With PET-MAD-S 1.6+D3(BJ) (machine-learned potential), we obtain for Ga8P6AsSb (Amm2) a formation enthalpy of -0.43 eV per atom.
Calculations on Ti3MoCo2Si3 (Amm2) with r²SCAN+rVV10 yield a formation enthalpy of -0.72 eV per atom.
With BEEF-vdW, we obtain for orthorhombic beryllium silicon nitride (remark: doubtful: it includes the strain energy of another functional's geometry) a formation enthalpy of -1.20 eV per atom.
Calculations on Li6BiSb (C2/m) with hybrid DFT (HSE06) (remark: doubtful: it includes the strain energy of another functional's geometry) yield a formation enthalpy of -0.68 eV per atom.